Computed values

CsSmMnSe3 (Cmcm) by r2SCAN+rVV10 (remark: 4f moments left out) → largest atom-resolved magnetic moment 4.14 μ_B, volume magnetization μ0M 0.00 T, energy by which FM order is favored over the best competing order -63 meV per magnetic atom
BaCrAs2 (Imm2) by PBE → largest atom-resolved magnetic moment 2.54 μ_B, volume magnetization μ0M 0.00 T, magnitude of the spin polarisation of the Fermi-level density of states 0.0 %, energy by which FM order is favored over the best competing order -110 meV per magnetic atom
NiAs-type titanium monotelluride by r2SCAN (remark: the magnetic order is undecided) → largest atom-resolved magnetic moment 0.10 μ_B, volume magnetization μ0M 0.03 T, magnitude of the spin polarisation of the Fermi-level density of states 10 %, energy by which FM order is favored over the best competing order 1 meV per magnetic atom
Cr3Rb2S4 (Cm) by r2SCAN (remark: the magnetic order is undecided) → largest atom-resolved magnetic moment 3.17 μ_B, volume magnetization μ0M 0.00 T, energy by which FM order is favored over the best competing order -202.3 meV per magnetic atom